Simulation summary

formula; space group; case; method; E_surf [J m⁻²]
tetragonal Al8Cu4Lu; I4/mmm; (101) surface; DFT-r2SCAN; 1.3
monoclinic SnZnCu2Te2Se2; C2; (100) surface; r²SCAN+rVV10; 0.5
monoclinic SrBa2Sb2; P21/c; (210) surface; r²SCAN+rVV10; 0.6
orthorhombic FeSc2Pa; Pnma; (010) surface; DFT-r2SCAN; 1.4
tetragonal ordered CuGa0.5Al0.5Te2; I-4; (110) surface; r²SCAN+rVV10; 0.5
rhombohedral InMg2SbO6; R3; (0001) surface; DFT-r2SCAN; 1.1
tetragonal Sn3PtSr; I4mm; (100) surface; DFT-r2SCAN; 0.6
trigonal ordered Mg0.5Hg0.5Se0.5S0.5; P3m1; (11-20) surface; DFT-r2SCAN; 0.3